DFT results

amorphous InGaZnO4 of low density (5.24 g/cm³), O atom (bonded to 1 In and 2 Ga; 3.59 Å from the defect) at interstitial H (charge +1; as a hydroxyl; nearest metals Ga at 2.4 Å, Ga at 2.5 Å, Ga at 2.5 Å, Ga at 2.6 Å and Zn at 2.8 Å) | DFT (r2SCAN) (remark: not checked against measurements; a learned potential made the glass; without the cell's charged background, about 0.2 eV higher per unit of positive charge; with the core hole its sign may differ) | O 1s binding energy shift in the initial-state approximation, relative to the O mean in the pristine film: 0.23 eV | O 1s BE shift (initial state only, same atom, defective minus pristine): 0.12 eV
diamond cubic silicon [Fd-3m, no. 227], defect pair of a lattice vacancy and a Se substitutional, charge +1, spin 1/2, about Cs symmetry, nucleus: Si with 4 Si at 2.35 to 2.36 Å, 3.83 Å from the atom with the most spin, mean of 2 alike | PBEsol on HSE06 geometries | Voronoi atomic spin population ρ: 0.035 electrons
wurtzite ZnO [P63mc], vacancy of O next to a vacancy of O, in its lowest form at each charge | DD-r2SCAN (remark: not checked against measurements) | lowest principal elastic dipole moment at charge +2 and EF = Ev (positive sign: defect expands the lattice): 2.9 eV | intermediate principal value of the elastic dipole tensor (positive = expansive) for charge state +2, Fermi level at the VBM: 5.5 eV | highest elastic dipole principal value for the defect with charge +2, Fermi level at the top of the valence band (expansion positive): 8.6 eV
amorphous In-Ga-Zn-O (In:Ga:Zn = 3:1:1), O atom (bonded to 2 In and 2 Zn; 2.86 Å from the defect) at an O vacancy holding one H (charge +1; as H on metal; the missing O was bonded to 3 In; nearest metals In at 2.0 Å, In at 2.1 Å, In at 2.2 Å, In at 3.2 Å and Ga at 3.6 Å) | DFT (r2SCAN) (remark: such values missed their lab check; a learned potential made the glass) | nuclear quadrupole coupling constant C_Q of ¹⁷O: -3.52 MHz | η (EFG): 0.84
thermally driven atomic layer deposition of Ni2Si via consecutive Ni(CH2CHCH2)2, Si2Cl6 and H2 doses on (100)-oriented, nickel-terminated δ-Ni2Si (unit cell with b < a < c), doses: 10 Pa for 2 s then 100 Pa for 10 s then 100 Pa for 10 s, with 5 s purges | a mean-field microkinetic model on r2SCAN+rVV10//rev-vdW-DF2 (worse than guessing on published processes) (remark: this model missed its lab check; growth from the precursor alone may be false; the precursor already loosens a ligand as it lands; the model has no sink for the precursor's carbon, so any that stays limits growth; self-limited growth, off the film's composition) | net Ni growth per cycle at 100 °C: 4.5 atoms/nm² | net Si growth per cycle at 100 °C: 0.025 atoms/nm²
Nb in place of one Sc atom 2.6 Å below the Al/Sc-terminated Al3Sc(111) surface | BEEF-vdW on rescaled rev-vdW-DF2 geometries (remark: the same calculation in rev-vdW-DF2 missed its lab check on pure metals) | substitution energy of Nb for Sc relative to bulk Nb and bulk Sc: 0.28 eV | E_seg (vs. equivalent site 4.9 Å deep, negative when this site is preferred): -0.18 eV
amorphous Ga-Zn oxide (Ga:Zn = 2:1), Ga atom (bonded to 4 O; 3.53 Å from the defect) at an O vacancy holding one H (charge +1; as H on metal; the missing O was bonded to 3 Ga; nearest metals Ga at 1.8 Å, Ga at 2.0 Å, Ga at 2.3 Å, Zn at 3.2 Å and Ga at 3.3 Å) | DFT (r2SCAN) (remark: not checked against measurements; a learned potential made the glass; without the cell's charged background, about 0.2 eV higher per unit of positive charge; with the core hole its sign may differ) | Ga 1s binding energy shift in the initial-state approximation, relative to the Ga mean in the pristine film: 0.08 eV | Ga 1s BE shift (initial state only, same atom, defective minus pristine): 0.00 eV
Mo [Im-3m], under a constant hydrostatic pressure of 8 GPa, in tension along [111], other stresses relaxed, stress and strain counted from the hydrostatic state | DFT (r2SCAN) | minimum Mo–Mo distance at maximum stress among atoms that are neighbors in the unstrained crystal: 2.63 angstrom | length of the longest original Mo–Mo bond at the stress maximum: 3.38 angstrom
first intermediate in the aqueous cleavage of the Ge-O bond of GeCl(OH)2-OGeH3 (a cluster model of GeO2) by acid hydrolysis with H3O⁺, 3 further explicit waters, etchant at 1 mol/L, associative path; at this point: adduct | B3LYP-D4/C-PCM | distance between the central Ge and the leaving O: 1.851 angstrom
amorphous InZnO_x (In/Zn = 1/5), Zn atom (bonded to 4 O; 3.65 Å from the defect) at an O vacancy holding two H (charge 0; as two H on metals; the missing O was bonded to 3 In; nearest metals In at 2.0 Å, In at 2.3 Å, In at 2.8 Å, Zn at 3.5 Å and Zn at 3.6 Å) | HSE06 on r2SCAN geometries (remark: such values missed their lab check; a learned potential made the glass) | ⁶⁷Zn quadrupolar coupling constant C_Q: 25.5 MHz
single Ni atom adsorbed on graphene, unreacted with the surface | rev-vdW-DF2 (remark: the same calculation in r2SCAN+rVV10 missed its lab check; the program warned about an electronic state) | E_bind vs. free atom (> 0 if bound): 1.55 eV
amorphous InGaO_x (In/Ga = 3/1), In atom (with a share of the trapped electrons; neighbours O at 2.10, 2.17, 2.20 and 2.47 Å; nearest metal In at 2.86 Å; 2.66 Å from the defect) at interstitial H (charge -1; as a hydroxyl; nearest metals Ga at 2.4 Å, Ga at 2.5 Å, In at 2.7 Å, Ga at 2.8 Å and In at 3.0 Å) | LAK ΔSCF on r2SCAN geometries (remark: not checked against measurements; a learned potential made the glass; it may ionize in a larger cell; metals trap two of the electrons, and in HSE06 such forms are almost never as stable as charge +1; includes a lasting rearrangement of the glass; without the cell's charged background, about 0.2 eV higher per unit of positive charge) | In 3d XPS binding energy shift vs. the mean over In atoms in the defect-free film: -0.51 eV
amorphous Al2O3 with 7.2 OH per 100 Å² of surface, reaction OH* + pyrrole → NC4H4* + H2O, 1.11 nm² cell | r2SCAN+rVV10 (remark: this method missed its lab check on barriers; includes a surface proton's move; one patch of a glass that a learned potential made; other bonds change too; the slab has a lower form) | activation barrier from the adsorbed state: 1.00 eV
a-SiO2 (4.1 F/nm²), surface O atom (bonded to 2 Si; 2.7 Å below the surface's top heavy atom; one of 14 alike) | r2SCAN on r2SCAN+rVV10 geometries (remark: one small patch, and a learned potential made the glass; the surface is metastable, as it has a lower form) | O Bader charge (ground state): -1.63 e | Bader charge on O in the core-hole state, including the charge of the hole: -0.91 e | highest minus lowest initial-state O 1s core-level shift (CLS) among like atoms: 0.40 eV
NH2/NH-terminated amorphous Si3N4 (4.3 NH2/nm², 4.3 NH/nm²), reaction [C6H5S]* + MoCl5 → Cl* + [C6H5S]MoCl4 at a full inhibitor layer of benzenethiol (bound by PhSH + NH2* → C6H5S* + NH3; 3.4 per nm²), less one molecule per cell,, 1.16 nm² cell | rev-vdW-DF2//r2SCAN+rVV10 (remark: not checked against measurements; its edge-sharing tetrahedra may be unusually reactive; its electronic state is in doubt; one patch of a glass that a learned potential made; the slab has a lower form) | reaction energy to the adsorbed products, relative to the separated reactants: -1.37 eV
gas-phase dissociative electron attachment e⁻ + C2HF3 → CHF=CF + F⁻, parent molecule: trifluoroethylene | ωB97M-V//ωB97X-D3(BJ) (remark: not checked against measurements) | thermochemical threshold Eth(0 K): 2.21 eV
P-doped silica glass (PSG, atomic P/Si = 1/8, Si32P4O74 supercell), reaction P-O + H2 → P-H + H-O of one molecule with one P-O bond, at one 1.58 Å bond picked for a low product, with the attacked P bonded to 4 O, and the leaving O to 1 P and 1 Si at an angle of 147° to the bond | transition-state theory on r2SCAN+rVV10 (remark: not checked against measurements; the glass is a bond-switching model; the highest of 2 saddles; the H passes by way of another atom; a higher saddle may lie on the way; no tunnelling or back reaction) | log10 of the frequency factor in s⁻¹ at 25 °C, zero-point term included: 12.1 | common logarithm of the rate constant in s⁻¹ at T = 400 °C, given a molecule neighboring the bond: -4.1 | decadic logarithm of the rate in s⁻¹, normalised per bond, with the dissolved molecules in equilibrium with 1 bar of gas at 400 °C: -9.6 | log10 of the frequency factor in s⁻¹ at 400 °C, zero-point term included: 11.8 | common logarithm of the rate constant in s⁻¹ at T = 900 °C, given a molecule neighboring the bond: 2.5 | decadic logarithm of the rate in s⁻¹, normalised per bond, with the dissolved molecules in equilibrium with 1 bar of gas at 900 °C: -2.7
amorphous InGaO_x (In/Ga = 1/1), O atom (bonded to 1 In and 2 Ga; 3.17 Å from the defect) at an O vacancy (charge +2; the missing O was bonded to 2 In and 1 Ga; nearest metals In at 2.1 Å, Ga at 2.5 Å, In at 2.6 Å, In at 3.2 Å and In at 3.3 Å) | LAK on r2SCAN geometries (remark: such values missed their lab check; a learned potential made the glass; includes a lasting rearrangement of the glass) | nuclear quadrupole coupling constant C_Q of ¹⁷O: 5.32 MHz
zinc-blende silicon carbide, substitutional Ni impurity at the Si site, in its lowest form at each charge | hybrid DFT (HSE06) (remark: not checked against measurements) | CTL (0/-1) referenced to the valence band edge, cell volume changed hydrostatically by -1.5%: 0.975 eV | CTL (0/-1) referenced to the valence band edge, cell volume changed hydrostatically by +1.5%: 0.921 eV | charge transition level ε(0/-1) relative to the VBM at -2% biaxial strain in the (001) plane, most favorable defect orientation: 1.007 eV | charge transition level ε(0/-1) relative to the VBM at +2% biaxial strain in the (001) plane, most favorable defect orientation: 0.886 eV | CTL (0/-1) from the valence band edge at +1% strain, [110] uniaxial loading, most favourable orientation: 0.924 eV
an O vacancy near the interface of amorphous ZrO2 on amorphous SiO2, 5.6 Å into the amorphous ZrO2 from interface 1, at a site bonded to 3 Zr | hybrid DFT (HSE06) (remark: one site in one model; this method missed its lab check) | isotropic Zr-91 hyperfine coupling constant of the atom with the largest spin density, charge state +1: -103.5 MHz
the reaction HI* → H* + I* on Ni/Si-terminated NiSi(111) | RPBE//rev-vdW-DF2 (remark: not checked against measurements) | ΔE of reaction with adsorbates at infinite separation: -1.88 eV
electron-impact ion-pair formation from gas-phase La(OH)3 yielding La(OH)2⁺ and OH⁻ | CCSD(T)//ωB97X-D3(BJ) (remark: not checked against measurements) | thermochemical threshold Eth(0 K): 8.40 eV
cobalt [P63/mmc, no. 194] | r2SCAN on rescaled PBEsol geometries | bulk N(EF): 0.786 states/(eV atom)
attack of HF2⁻(aq) that breaks the Ga–O bond of Ga(OH)2(H2O)-OSi(OH)3 (a cluster representing gallium silicate), 3 further explicit waters, etchant at 1 mol/L, a path on which the metal first binds the new group | ωB97M-V/C-PCM//B3LYP-D4 (remark: this method missed its lab check; the change with temperature is unreliable; the metal has fewer neighbors than in many solids, so may react far more easily than its film; the metal may hold too few waters; ωB97M-V's barriers on metals are below measured ones; forms with a further bridge, which can be much lower, were left out) | lg(k/s⁻¹) per bond from Eyring theory at 80 °C and c(etchant) = 1 mol/L: 7.4